1. Al2SiTe (I-42d, #122), tellurium-on-aluminum antisite defect: r²SCAN+rVV10 with HSE06 band edges number of unpaired electrons in the 0 charge state 1, number of unpaired electrons in the -1 charge state 0.00
2. brannerite-type zinc metavanadate, silicon atom occupying a vanadium lattice site: r²SCAN with HSE06 band edges (remark: further charges may be stable) PL FWHM (300 K, electron capture, initial charge 0) 0.64 eV
3. SrSi2 (P4332), (210) surface, ending in Si over Si and Si: r2SCAN meta-GGA surface energy σ 0.8 J/m2
4. (100)-oriented Mo4ThK4O16 surface (I41/a, #88), terminated by O (out of MoO) over K, O, Mo (out of MoO) and 2 O, from the bulk band edges: HSE06 hybrid DFT ionization potential 8.0 eV
5. (110)-oriented Mo2VO6 surface (P42/mnm, #136), terminated by O over 2 O: r2SCAN meta-GGA electron work function 5.1 eV
6. Cd2HgS3 (Cc, #9), electron self-trapping: r²SCAN+rVV10 (remark: no self-trapped carrier was found) trapping energy E_trap 0.00 eV
7. monoclinic zirconium oxide (P21/c, #14), lanthanum atom occupying a zirconium lattice site adjacent to a gallium atom occupying a zirconium lattice site: r2SCAN meta-GGA binding energy (energy cost of separating the pair) for Ga_Zr′ + La_Zr′ → (Ga_Zr-La_Zr)′′ 0.33 eV
8. Li5TaO5 (C2/m), Tm on Li's site, site 4i at 0.29 0 0.15, in the growth that favours it most: r²SCAN with HSE06 band edges (remark: further charges may be stable) E_f(q = +2, EF = E_VBM) -6.07 eV, E_f(q = +1, EF = E_VBM) -1.69 eV, E_f(q = 0, EF = E_VBM) 3.56 eV
9. HfSc5N5 (C2/m, #12): r2SCAN meta-GGA computed energy gap 0.0 eV
10. yttrium trifluoride (P-3c1, #165), hafnium atom occupying an yttrium lattice site, in the growth limit that most favours this defect: r²SCAN with HSE06 band edges (remark: further charges may be stable) E_f(q = +1, EF = E_VBM) -6.16 eV, E_f(q = 0, EF = E_VBM) 1.97 eV, E_f(q = -1, EF = E_VBM) 10.59 eV, E_f(q = -2, EF = E_VBM) 19.13 eV, E_f(q = -3, EF = E_VBM) 28.03 eV
11. Pr2(HPO3)3·H2O (P21/c, #14), oxygen self-interstitial, equilibrated with the crystal's decomposition phases: r²SCAN with HSE06 band edges ΔHf (EF = E_VBM + Eg/2) 4.09 eV
12. 2H-molybdenum(IV) sulfide, selenium atom occupying a sulfur lattice site adjacent to a rhenium atom occupying a molybdenum lattice site: HSE06 hybrid DFT (remark: shallow levels aren't counted) highest thermodynamically stable charge state 1 e, lowest stable charge state -1 e
13. (011)-oriented NbAgRb2S4 surface (Fddd, #70), terminated by Rb over S, from the bulk band edges: HSE06 hybrid DFT conduction band minimum below the vacuum level 1.7 eV
14. AlCuGeS4 (I-4, #82), silicon atom occupying an aluminum lattice site, in the growth limit that most favours this defect: r²SCAN with HSE06 band edges E_f(q = +1, EF = E_VBM) -0.77 eV, E_f(q = -1, EF = E_VBM) 3.75 eV, E_f(q = -2, EF = E_VBM) 6.53 eV, E_f(q = -3, EF = E_VBM) 9.44 eV
15. (101)-oriented tetragonal Ruddlesden-Popper Hf2Sr3O7 surface, terminated by a half layer of Sr over O, Sr and O: r2SCAN meta-GGA surface LUMO depth below the bulk conduction band minimum 0.64 eV, tensile surface stress τ averaged over in-plane directions 1.3 N/m
16. Sr3CoC3N3 (P63/m, #176), sulfur atom occupying a nitrogen lattice site, in the growth limit that most favours this defect: r²SCAN with HSE06 band edges (remark: further charges may be stable) E_f(q = +1, EF = E_VBM) 3.10 eV, E_f(q = -1, EF = E_VBM) 4.26 eV, E_f(q = -2, EF = E_VBM) 5.41 eV, E_f(q = -3, EF = E_VBM) 7.31 eV
17. (0001)-oriented GeAs2Se4 surface (R-3m, #166), terminated by Se over As, from the bulk band edges: HSE06 hybrid DFT ionization potential 5.2 eV
18. (101)-oriented ZnK3H5 surface (I4/mcm, #140), terminated by a half layer of H over H and K, from the bulk band edges: HSE06 hybrid DFT conduction band minimum below the vacuum level 0.6 eV
19. zinc-blende SiGe (F-43m), vacancy of Ge next to interstitial H, an ordered alloy: HSE06 hybrid DFT (remark: v_Ge–H_i(0) can rearrange into a lower defect; v_Ge(0) can rearrange into a lower defect) binding energy (energy cost of separating the pair) for p-type limit, EF = Ev 1.77 eV, binding energy (energy cost of separating the pair) for neutral pair from neutral constituents 2.57 eV
20. (001)-oriented tetragonal Heusler MnRh2Sb surface, terminated by a half layer of MnSb over 2 Rh: r2SCAN meta-GGA surface energy σ 1.6 J/m2
21. ferroelectric barium monoaluminate, hydrogen in an interstitial position, in the growth limit that most favours this defect: r²SCAN with HSE06 band edges ΔHf (EF = E_VBM + Eg/2) 1.13 eV
22. BaGe0.5Si0.5O3 (P212121, #19), disordered solid solution: r2SCAN meta-GGA mean Si–O NN distance 1.64 Å, mean Ge–O NN distance 1.76 Å
23. Ba2InNbO6 (Fm-3m), K on Ba's site: HSE06 hybrid DFT (+1/-1) CTL above the VBM 0.51 eV, (+1/-1) CTL below the CBM 4.61 eV
24. (102)-oriented NiSi3P2 surface (P1, #1), terminated by 3 Si over Si and, on the other side, terminated by Si over 2 P: r2SCAN meta-GGA average surface energy of the two slab faces 1.18 J/m2, mean tensile surface stress averaged over in-plane directions 0.2 N/m
25. ScSiSe3 (R-3, #148), fluorine atom occupying a selenium lattice site, in the growth limit that most favours this defect: r²SCAN+rVV10 with HSE06 band edges ΔHf (EF = E_VBM + Eg/2) 1.34 eV
26. (100)-oriented Zr4BN2 surface (Cmcm, #63), terminated by Zr4BN2 over Zr4BN2: r2SCAN meta-GGA surface energy σ 2.6 J/m2
27. β-Si3N4 (P63/m), B on Si's site next to C on N's site: HSE06 hybrid DFT magnetic moment (q = +2) 0 μB, magnetic moment (q = +1) 1 μB, magnetic moment (q = 0) 0 μB, magnetic moment (q = -1) 1 μB, magnetic moment (q = -2) 0 μB
28. SnTiBa2O6 (Fm-3m, #225), lanthanum atom occupying a barium lattice site: r²SCAN with HSE06 band edges (remark: further charges may be stable) zero-phonon energy for hole capture at a centre of charge 0 3.74 eV, reorganisation energy λ for hole capture by a centre of charge 0 0.82 eV, average vibrational quantum for hole capture by a center of charge 0 79 meV, lower bound on the Huang–Rhys factor S for hole capture in charge state 0 10.3, classical activation energy for non-radiative capture of a hole by the defect with charge 0 2.60 eV, luminescence peak if a centre of charge 0 captures a hole radiatively 2.92 eV
29. SnInBr4Cl (C2/m, #12): r²SCAN+rVV10 computed band gap energy Eg of the free-standing monolayer 2.91 eV, computed monolayer direct band gap 2.91 eV, computed monolayer band gap with spin-orbit coupling 2.89 eV
30. hafnon (hafnium orthosilicate), (110)-oriented surface, terminated by 2 O over HfSi: r2SCAN meta-GGA occupied surface-state level above the bulk VBM 0.35 eV, surface LUMO depth below the bulk conduction band minimum 0.40 eV, tensile surface stress τ averaged over in-plane directions 3.3 N/m
31. Zn4TeSe3 (P-43m, #215), aluminum atom occupying a zinc lattice site, in the growth limit that most favours this defect: r²SCAN+rVV10 with HSE06 band edges E_f(q = +1, EF = E_VBM) -1.18 eV, E_f(q = 0, EF = E_VBM) 0.93 eV, E_f(q = -1, EF = E_VBM) 3.52 eV
32. (0001)-oriented In2CaAs2 surface (R-3m, #166), terminated by In over As: r²SCAN+rVV10 surface LUMO depth below the bulk conduction band minimum 0.20 eV, tensile surface stress τ averaged over in-plane directions -0.7 N/m